Calculated properties

1. vanadium manganese cobalt phosphide V$_2$MnCoP$_2$ in R3m: MACE-MPA-0 (machine-learned potential) G$_{VRH}$ 52.30 GPa, Hill Young's modulus E$_H$ 145.1 GPa, elastic tensor component C$_{11}$ 294.6 GPa, elastic tensor component C$_{12}$ 186.4 GPa, elastic tensor component C$_{13}$ 178.5 GPa, elastic tensor component C$_{33}$ 267.3 GPa